Calculated properties

Calculations on Na2BaPa2O7 [I4/mmm] with r²SCAN yield an average electron effective mass of 13.00 m0.

Calculations on α-dysprosium(III) sulfide with r²SCAN yield an average electron effective mass of 0.46 m0.

Calculations on K3LaNd2Te6 [C2/m] with r2SCAN+rVV10 yield an average electron effective mass of 0.52 m0.

With r²SCAN, we obtain for Mg2GeSiN4 [Pmn21] an average electron effective mass of 0.31 m0.

With r²SCAN, we obtain for RuSbO4 [I41md] an average electron effective mass of 0.56 m0.

Calculations on TlIn2GaBr4 [P2/m] with r2SCAN+rVV10 yield an average electron effective mass of 0.31 m0.

With r2SCAN+U, we obtain for CoCr(PO4)2 [P21/m] an average electron effective mass of 15.00 m0.

With r²SCAN, we obtain for LiHfSbS4 [Imma] an average electron effective mass of 0.67 m0.

With r²SCAN, we obtain for Na2BeO2 [P21/c] an average electron effective mass of 0.51 m0.

With r2SCAN+rVV10, we obtain for Zr2Te4O11Br2 [P-1] an average electron effective mass of 1.90 m0.

With r2SCAN+rVV10, we obtain for ZnSb2F8 [C2/m] an average electron effective mass of 1.10 m0.

Calculations on Na4Pd(PO4)2 [C2/m] with r²SCAN yield an average electron effective mass of 8.80 m0.